Computed values

MgSb2Se4 (C2/m, monoclinic)
functional: r²SCAN
non-SOC r2SCAN band gap: 0.73 eV